Computed values

With r2SCAN+rVV10, we obtain for GaOCl (Pca21) a formation energy per atom of -1.80 eV per atom. With PBE, we obtain for Ca2 Ga1 Li1 (Fm-3m) a formation energy per atom of -0.28 eV per atom.